| Formula | Symmetry | System | Theory | Remark | Computed energy gap [eV] |
|---|---|---|---|---|---|
| RbCeS2 | R-3m | +1.2% uniaxial strain along [1-100] | GGA-PBEsol | - | 0.00 |
| Ba2AlNbO6 | Fm-3m | - | HSE06 | - | 4.60 |
| Co3Ir3Ni2Si4 | #121 | - | r²SCAN+rVV10 | - | 0.00 |
| Zr2N2O | I4/mmm | - | HSE06 | - | 2.70 |
| beta-ditantalum hydride | - | - | HSE06 | - | 0.00 |
| Hf2CdC | #166 | - | SCAN+rVV10 | - | 0.00 |
| Sc3Ag2Zn | #123 | at the lattice parameters of Sc3Cu2Zn | HSE06 | - | 0.00 |
| ordered Mg0.5Zn0.5Se | #115 | - | MS0 | - | 2.44 |
| Ca2Cu3Si | #166 | - | HISS | - | 0.00 |
| AlB3As4 | Cm | - | GGA-PBEsol | - | 0.36 |
| K2CsOBr | #123 | - | AM05 | - | 0.60 |
| Cd3HgS3Se | #156 | - | HSE12 | - | 1.62 |
| IrRh3 | #47 | - | HSE06 | - | 0.00 |
| Rh2Sn3Pb | #42 | external pressure of 3 GPa | WC | - | 0.00 |
| As2OS2 | P1 | - | HISS | - | 2.14 |
| InNiVBr6 | #149 | - | HISS | not the ground state | 0.00 |